{"formula": "H-passivated Si(111) (initially one H per top-layer Si) with HF added at a coverage of 3.5 nm⁻²", "case": "recoil ejection of F from the surface, kick along the outward normal to the F atom, which has 1 F-Si bond to the surface and lies 0.28 Å below the highest atom, 1.15 nm² cell at 0 K, one trajectory after a recoil of 4.66 eV, the departing fragment being the kicked atoms with any ligands that hung on them, less any that have broken away", "xc": "r²SCAN molecular dynamics", "remark": "may be off, as the trajectory didn't conserve energy well", "F_max, restoring force on the departing fragment [eV/Å]": 4.21, "rise of the departing fragment at the peak restoring force [angstrom]": 1.25}